First-principles data

* gallium nitride (GaN), Ga vacancy neighboring Be replacing Ga, charge -1, spin 3/2, about C1 symmetry, nucleus: Ga with 4 N at 1.93 to 1.96 Å, 4.75 Å from the atom with the most spin: HSE06 (remark: the isotropic part lacks core polarization) gallium-69 hyperfine parameter along the principal axis of weakest coupling -31.9 MHz, ⁶⁹Ga principal hyperfine coupling constant (second largest in magnitude) -32.8 MHz, ⁶⁹Ga A-tensor eigenvalue of largest magnitude -33.4 MHz